Simulation summary

| Crystal | Case | Theory | Remark | Result |
|---|---|---|---|---|
| α-cristobalite SiO2(101) surface with 4.9 single silanol groups per nm² | band of the bend of OH bonded to Hf and Si (mixed with the Si-O stretch of OH bonded to Si; bend of OH bonded to Si; 2 modes per cell) at the reacting site before the step Hf-O-H* + Hf(NMe2)4 → Hf-O-Hf(NMe2)3* + HNMe2 (earlier: HfCl4 binds at O-H and loses Cl as HCl, then H2O replaces the grafted group's Cl with OH, releasing HCl (three times)), cell area 1.6 nm² | PBEsol | such values missed their lab check in r2SCAN+rVV10 | harmonic wavenumber (intensity-weighted mean) 973 cm-1 |
| a-In-Ga-O (cation ratio In:Ga = 2:1) | O atom (neighbours Ga at 1.86 Å (which has 4 O), Ga at 2.08 Å (4 O), In at 2.13 Å (5 O), In at 2.47 Å (6 O); 2.46 Å from the defect) at an O vacancy (charge 0; the missing O was bonded to 1 In and 2 Ga; nearest metals In at 1.8 Å, Ga at 1.8 Å, Ga at 2.7 Å, Ga at 3.0 Å and In at 3.6 Å), broadening of 1 eV, energy axis shifted so the ZnO peak matches experiment | LAK with a full core hole on r²SCAN geometries | not checked against measurements; a learned potential made the glass; the structure isn't a minimum in HSE06; it may ionize in a larger cell | peak cross-section of the O K-edge absorption (1st of 3 peaks) 0.95 Mb; peak cross-section of the O K-edge absorption (2nd of 3 peaks) 0.77 Mb; peak cross-section of the O K-edge absorption (3rd of 3 peaks) 0.80 Mb |